DFT results

YTi₂Ge₄ (Immm, No. 71), in the YSc₂Ge₄ lattice | LDA | N(E) within ~0.2 eV of E_F 0.657 states/eV per atom
TiRu₃Al₅ (Imm2, No. 44), at 2.5 gigapascals | LDA | N(E) within ~0.2 eV of E_F 0.437 states/eV per atom